Simulation summary

Within r2SCAN0, FeSi2 in Cmce is found to have a theoretical widest gap near the Fermi level of 2.572 eV and a theoretical gap between filled and empty levels of 2.572 eV. Measurements on FeSi2 (Cmce) find a band gap of 0.89 eV (β, direct, optical absorption).

Within HSEsol, the point defect Ge$_{Si}$ in TaIrSi in F$\bar{4}$3m (substituted fraction x = 1/16) is found to have a theoretical widest gap near the Fermi level of 1.392 eV and a theoretical gap between filled and empty levels of 1.392 eV.